Simulation summary

At the r²SCAN level, a Zn atom (neighbours O at 1.88, 1.91 and 1.94 Å; H at 1.73 Å; nearest metal Ga at 2.85 Å; 1.73 Å from the defect) at interstitial H (charge 0; as H on metal; nearest metals Zn at 1.7 Å, Zn at 2.0 Å, Ga at 2.6 Å, Ga at 3.3 Å and In at 3.3 Å) in amorphous phase of In-Ga-Zn-O with 1:1:2 cation stoichiometry (remark: a learned potential made the glass; the structure isn't a minimum in HSE06; the isotropic part lacks core polarization; this form is never the stable one in HSE06) shows an A_iso(⁶⁷Zn) of -48.2 MHz, a principal value of A(⁶⁷Zn) with the smallest magnitude of -31.7 MHz, a principal value of A(⁶⁷Zn) with the second-largest magnitude of -50.9 MHz and a ⁶⁷Zn HFC tensor principal value of greatest magnitude of -62.2 MHz.
According to r²SCAN, a Zn atom (neighbours O at 1.91, 1.94 and 2.04 Å; nearest metal Ga at 3.01 Å; 1.86 Å from the defect) at an O vacancy (charge +1; the missing O was bonded to 1 In, 1 Ga and 1 Zn; nearest metals Ga at 1.8 Å, Zn at 1.9 Å, In at 2.4 Å, Zn at 3.3 Å and Zn at 3.4 Å) in amorphous phase of In-Ga-Zn-O with 2:1:2 cation stoichiometry (remark: not checked against measurements; a learned potential made the glass; the isotropic part lacks core polarization; this form is never the stable one in HSE06) has an A_iso(⁶⁷Zn) of 193 MHz, a principal value of A(⁶⁷Zn) with the smallest magnitude of 182 MHz, a principal value of A(⁶⁷Zn) with the second-largest magnitude of 185 MHz and a ⁶⁷Zn HFC tensor principal value of greatest magnitude of 211 MHz.
According to HSE06 on r²SCAN geometries, a Zn atom (neighbours O at 1.97, 2.06, 2.07, 2.15 and 2.30 Å; H at 2.00 Å; nearest metal Zn at 2.73 Å; 2.0 Å from the defect) at interstitial H (charge 0; as H on metal; nearest metals Zn at 1.7 Å, Zn at 2.0 Å, Ga at 2.7 Å, Zn at 2.9 Å and In at 3.2 Å) in InGaZnO4 with an amorphous structure (remark: a learned potential made the glass; the isotropic part lacks core polarization; this form is never the stable one in HSE06) has an A_iso(⁶⁷Zn) of -19.6 MHz, a principal value of A(⁶⁷Zn) with the smallest magnitude of -12.6 MHz, a principal value of A(⁶⁷Zn) with the second-largest magnitude of -22.9 MHz and a ⁶⁷Zn HFC tensor principal value of greatest magnitude of -23.4 MHz.
At the HSE06 on r²SCAN geometries level, a Zn atom (neighbours O at 1.92, 1.95 and 2.03 Å; nearest metal Zn at 2.98 Å; 1.91 Å from the defect) at an O vacancy (charge +1; the missing O was bonded to 2 Ga and 1 Zn; nearest metals Zn at 1.9 Å, Ga at 1.9 Å, Ga at 2.5 Å, Ga at 3.1 Å and Ga at 3.2 Å) in amorphous gallium zinc oxide with an atomic Ga:Zn ratio of 2:1 (remark: not checked against measurements; a learned potential made the glass; the isotropic part lacks core polarization; this form is never the stable one in HSE06) shows an A_iso(⁶⁷Zn) of 127 MHz, a principal value of A(⁶⁷Zn) with the smallest magnitude of 119 MHz, a principal value of A(⁶⁷Zn) with the second-largest magnitude of 122 MHz and a ⁶⁷Zn HFC tensor principal value of greatest magnitude of 139 MHz.
According to LAK on r²SCAN geometries, a Zn atom (neighbours O at 1.93, 2.01, 2.05 and 2.06 Å; H at 1.73 Å; nearest metal Zn at 2.97 Å; 1.73 Å from the defect) at interstitial H (charge 0; as H on metal; nearest metals Zn at 1.7 Å, Zn at 2.0 Å, Ga at 3.0 Å, Ga at 3.1 Å and Ga at 3.1 Å) in amorphous Ga-Zn oxide (Ga:Zn = 1:1) (remark: a learned potential made the glass; the isotropic part lacks core polarization; this form is never the stable one in HSE06) has an A_iso(⁶⁷Zn) of -8.1 MHz, a principal value of A(⁶⁷Zn) with the smallest magnitude of -7.7 MHz, a principal value of A(⁶⁷Zn) with the second-largest magnitude of 13.7 MHz and a ⁶⁷Zn HFC tensor principal value of greatest magnitude of -30.4 MHz.
According to r²SCAN, a Zn atom (neighbours O at 1.97, 2.00 and 2.11 Å; nearest metal Zn at 2.48 Å; 1.69 Å from the defect) at an O vacancy (charge +1; the missing O was bonded to 1 In and 3 Zn; nearest metals Zn at 1.7 Å, Zn at 2.3 Å, Zn at 2.4 Å, In at 2.6 Å and Zn at 3.3 Å) in amorphous indium zinc oxide with an atomic In:Zn ratio of 1:5 (remark: not checked against measurements; a learned potential made the glass; the isotropic part lacks core polarization; this form is never the stable one in HSE06) has an A_iso(⁶⁷Zn) of 252 MHz, a principal value of A(⁶⁷Zn) with the smallest magnitude of 241 MHz, a principal value of A(⁶⁷Zn) with the second-largest magnitude of 250 MHz and a ⁶⁷Zn HFC tensor principal value of greatest magnitude of 266 MHz.
According to HSE06 on r²SCAN geometries, a Zn atom (neighbours O at 1.92, 1.98, 1.98 and 2.00 Å; H at 1.70 Å; nearest metal Zn at 2.83 Å; 1.7 Å from the defect) at interstitial H (charge 0; as H on metal; nearest metals Zn at 1.7 Å, In at 2.3 Å, In at 2.5 Å, In at 3.1 Å and Zn at 3.2 Å) in amorphous phase of In-Ga-Zn-O with 5:1:6 cation stoichiometry (remark: a learned potential made the glass; the structure isn't a minimum in HSE06; the isotropic part lacks core polarization; this form is never the stable one in HSE06) has an A_iso(⁶⁷Zn) of -61.3 MHz, a principal value of A(⁶⁷Zn) with the smallest magnitude of -38.5 MHz, a principal value of A(⁶⁷Zn) with the second-largest magnitude of -66.7 MHz and a ⁶⁷Zn HFC tensor principal value of greatest magnitude of -78.5 MHz.
According to HSE06 on r²SCAN geometries, a Zn atom (neighbours O at 1.94, 1.96 and 2.10 Å; nearest metal In at 2.94 Å; 4.8 Å from the defect) with the most spin in its sphere at an O vacancy holding one H (charge 0; as H on metal; the missing O was bonded to 1 In and 2 Zn; nearest metals Zn at 1.8 Å, In at 2.2 Å, Zn at 2.5 Å, Zn at 2.8 Å and Zn at 3.0 Å) in amorphous phase of In-Ga-Zn-O with 1:3:6 cation stoichiometry (remark: not checked against measurements; a learned potential made the glass; it may ionize in a larger cell; the isotropic part lacks core polarization; this form is never the stable one in HSE06) has an A_iso(⁶⁷Zn) of 330 MHz, a principal value of A(⁶⁷Zn) with the smallest magnitude of 320 MHz, a principal value of A(⁶⁷Zn) with the second-largest magnitude of 321 MHz and a ⁶⁷Zn HFC tensor principal value of greatest magnitude of 348 MHz.
According to HSE06 on r²SCAN geometries, a Zn atom (neighbours O at 1.94, 2.04, 2.10 and 2.10 Å; nearest metal Ga at 2.81 Å; 3.31 Å from the defect) at an O vacancy holding one H (charge 0; as H on metal; the missing O was bonded to 2 In and 1 Ga; nearest metals Ga at 1.9 Å, In at 2.0 Å, In at 2.3 Å, Ga at 3.3 Å and Zn at 3.4 Å) in amorphous phase of In-Ga-Zn-O with 3:2:1 cation stoichiometry (remark: not checked against measurements; a learned potential made the glass; it may ionize in a larger cell; the isotropic part lacks core polarization; this form is never the stable one in HSE06) has an A_iso(⁶⁷Zn) of 59.3 MHz, a principal value of A(⁶⁷Zn) with the smallest magnitude of 53.4 MHz, a principal value of A(⁶⁷Zn) with the second-largest magnitude of 54.7 MHz and a ⁶⁷Zn HFC tensor principal value of greatest magnitude of 70.0 MHz.
According to r²SCAN, a Zn atom (neighbours O at 1.93, 1.97, 2.01, 2.18 and 2.37 Å; nearest metal Ga at 2.95 Å; 4.99 Å from the defect) at an O vacancy holding one H (charge 0; as H on metal; the missing O was bonded to 2 Ga and 1 Zn; nearest metals Ga at 1.9 Å, Ga at 2.0 Å, Zn at 2.3 Å, Ga at 3.2 Å and Ga at 3.3 Å) in amorphous gallium zinc oxide with an atomic Ga:Zn ratio of 5:1 (remark: not checked against measurements; a learned potential made the glass; it may ionize in a larger cell; the isotropic part lacks core polarization; this form is never the stable one in HSE06) has an A_iso(⁶⁷Zn) of 25.8 MHz, a principal value of A(⁶⁷Zn) with the smallest magnitude of 25.0 MHz, a principal value of A(⁶⁷Zn) with the second-largest magnitude of 25.2 MHz and a ⁶⁷Zn HFC tensor principal value of greatest magnitude of 27.1 MHz.
According to LAK on r²SCAN geometries, a Zn atom (neighbours O at 1.88, 1.92 and 2.03 Å; nearest metal Ga at 2.85 Å; 2.11 Å from the defect) at an O vacancy (charge +1; the missing O was bonded to 2 In and 2 Zn; nearest metals In at 2.0 Å, Zn at 2.1 Å, Zn at 2.3 Å, In at 2.8 Å and Zn at 3.2 Å) in amorphous phase of In-Ga-Zn-O with 1:3:2 cation stoichiometry (remark: not checked against measurements; a learned potential made the glass; the isotropic part lacks core polarization; this form is never the stable one in HSE06) has an A_iso(⁶⁷Zn) of 39.4 MHz, a principal value of A(⁶⁷Zn) with the smallest magnitude of 33.6 MHz, a principal value of A(⁶⁷Zn) with the second-largest magnitude of 36.8 MHz and a ⁶⁷Zn HFC tensor principal value of greatest magnitude of 47.6 MHz.
At the LAK on r²SCAN geometries level, a Zn atom (neighbours O at 1.90, 1.95 and 1.96 Å; nearest metal Ga at 2.88 Å; 1.91 Å from the defect) at an O vacancy (charge +1; the missing O was bonded to 1 Ga and 3 Zn; nearest metals Ga at 1.8 Å, Zn at 1.9 Å, Zn at 2.4 Å, Zn at 2.4 Å and Zn at 3.3 Å) in amorphous phase of In-Ga-Zn-O with 2:1:3 cation stoichiometry (remark: not checked against measurements; a learned potential made the glass; it may ionize in a larger cell; the isotropic part lacks core polarization; this form is never the stable one in HSE06) shows an A_iso(⁶⁷Zn) of 122 MHz, a principal value of A(⁶⁷Zn) with the smallest magnitude of 113 MHz, a principal value of A(⁶⁷Zn) with the second-largest magnitude of 113 MHz and a ⁶⁷Zn HFC tensor principal value of greatest magnitude of 140 MHz.